Simulation summary

crystal; space group; case; functional; remark; result
adsorbate-free Cu (111) facet; -; "O atom (bonded to C; O-C 1.15 Å) of intact adsorbed tricarbonyl(1,3-cyclohexadiene)ruthenium, 1.14 nm⁻² coverage"; PBEsol ΔSCF on r2SCAN+rVV10 geometries; "not checked against measurements; at best metastable, as a reacted form is lower"; core-level O 1s binding-energy shift (relative to O bonded to C in gaseous Ru(chd)(CO)3, after adding the adsorbate-free surface's work function) -1.23 eV
AlCl3 on 1 ML CH3-capped Si(111) (one CH3 atop each top Si); -; non-dissociative adsorption, θ = 0.87 nm⁻²; r2SCAN+rVV10; "not checked against measurements; counts from the monomer, though the vapour can be largely dimers"; Ead (negative values indicate attraction to the surface) -0.60 eV
elementary step *WF5 + *AlH3F → *WHF5 + *AlH2F on the W(110) surface; -; -; harmonic transition-state theory on optB88-vdW//rev-vdW-DF2; "the same calculation in rev-vdW-DF2 missed its lab check on barriers; only an estimate, as no saddle converged; further bonds break past the saddle"; "log10 of the forward rate coefficient in s⁻¹ per surface site at 200 °C, for unit coverages of the reactants 1.8; log10 of the forward rate coefficient in s⁻¹ per surface site at 300 °C, for unit coverages of the reactants 3.8; log10 of the forward rate coefficient in s⁻¹ per surface site at 400 °C, for unit coverages of the reactants 5.2; log10 kb (s⁻¹ per site, unit coverages) at 300 °C 13.1"
CHC(CF3)O* → CC(CF3)O* + H* on Ir(111); -; -; harmonic transition-state theory on r2SCAN+rVV10//rev-vdW-DF2; the same calculation in rev-vdW-DF2 missed its lab check on barriers; "log10 k_fwd (s⁻¹) at 200 °C 9.4; log10 k_fwd (s⁻¹) at 300 °C 10.1; log10 k_fwd (s⁻¹) at 400 °C 10.6; log10 kb (s⁻¹ per site, unit coverages) at 300 °C 8.6"
reaction Ru(cyclo[C(C(CH3)2)CHCHC(CH3)CHCH])(chd)* → Ru(chd)* + cyclo[C(C(CH3)2)CHCHC(CH3)CHCH]* on Ru(10-11); -; chd: 1,3-cyclohexadiene; rev-vdW-DF2; "this method missed its lab check; close to its periodic image, so may depend on the cell's size"; energy barrier for the surface reaction from the adsorbed initial state 0.66 eV
α-cristobalite SiO2(101) surface with 4.9 single silanol groups per nm²; -; band of the symmetric C-H stretch of CH2 bonded to C and Si (one mode per cell) at the reacting site after the step O-H* + Si(nPr)(OMe)3 → O-Si(nPr)(OMe)2* + MeOH, 1.6 nm² per periodic cell; DFT-PBEsol; "such values missed their lab check in r2SCAN+rVV10; the product may have lower forms"; ω_harm 2933 cm-1
wurtzite Al0.75Sc0.25N with Ca on 2.08% of the cation sites and O on 2.08% of the anion sites; -; zero pressure, one Al35Sc12CaN47O SQS, single-domain state; DFT (LDA); not checked against measurements; "piezoelectric constant e33 2.54 C/m2; piezoelectric constant e31 -0.78 C/m2; piezoelectric constant e15 -0.32 C/m2; effective thin-film piezoelectric coefficient e31,f -2.32 C/m2"
Si-terminated TaSi2(10-12) with one Ta atom 4.2 Å below the surface replaced by W; -; -; rev-vdW-DF2; -; "height of W relative to the top atomic plane of the clean surface -4.17 angstrom; off-centre displacement of the tungsten atom 0.02 angstrom; W–Si NN distance 2.59 angstrom; atoms-in-molecules (AIM) charge of tungsten 0.17 e; Δr_max (host atoms) 0.04 angstrom"
adsorbed Mo monomer on TiN(111) precovered with one monolayer of O in the positions of the next N atoms; -; unreacted adsorbed state; RPBE; "the same calculation in r2SCAN+rVV10 missed its lab check; an idealized termination"; adsorption energy relative to the isolated gas-phase atom (positive = exothermic) 2.51 eV
PdAl; P213, No. 198; aluminum-on-palladium antisite defect; DFT-r2SCAN; -; "defect relaxation volume (216-site supercell) 3.2 Å3; shortest defect–Al distance 2.65 angstrom"
freestanding (001)-oriented tetragonal HfO2 (P42/nmc) thin film with a thickness of 2 cation layers; -; each surface loses 2 O per 25 Å² cell and gains 2 F per O lost, hkl referred to a 3.6 × 3.6 × 5.2 Å cell; r2SCAN+rVV10; "not checked against measurements; the film left that phase as it relaxed, and what it became depends on the search"; ECN of cation layer 1 from each surface, averaged over the two sides 7.0
beta-Ga2O3; C2/m; interstitial N, net spin 1 μB at charge 0 and 0 μB at charge -1, in a metastable form at charge -1; HISS; such values missed their lab check; "E_rel (q = 0, from the q = -1 geometry) 1.45 eV; Huang–Rhys factor in charge state 0, starting from the geometry of charge state -1 43; effective vibrational energy ħΩ of the charge 0 state along the 0/-1 configuration coordinate 29 meV; E_rel (q = -1, from the q = 0 geometry) 1.50 eV; Huang–Rhys factor in charge state -1, starting from the geometry of charge state 0 39; effective vibrational energy ħΩ of the charge -1 state along the 0/-1 configuration coordinate 34 meV"